DFT results

Q: What does r2SCAN+rVV10//rev-vdW-DF2 give for C2 adsorbed on Al/Sc-terminated Al3Sc(111) precovered with 13.8 Al per nm² (1.16 nm² cell) (remark: the same calculation in rev-vdW-DF2 missed its lab check on clean surfaces; the surface itself rearranges)?
A: The change in adsorption energy from the clean surface (positive if weaker) is 0.52 eV.